1. tetragonal Cs2 I4 Se1 (I4/mmm), (001) plane strained biaxially by +1.2%: r2SCAN+D3(BJ) lowest zone-center optical phonon frequency (negative if imaginary) 13.48 cm^-1, mean high-frequency relative permittivity 3.668, direction-averaged n(0) 1.915
2. CaYPd4Zn2 (P-6m2): MACE-MPA-0 (machine-learned potential) lowest zone-center optical phonon frequency (negative if imaginary) 54.23 cm^-1
3. tetragonal Br2 Xe1 (I4/mmm): rVV10 volume per atom 43.3 Å³ per atom
4. cubic Ir2 Pb3 Sn1 (Pn-3m): GGA-PBEsol isotropic aggregate V<sub>S</sub> 1.482 km s⁻¹, θ<sub>D</sub> from elastic constants 174.3 K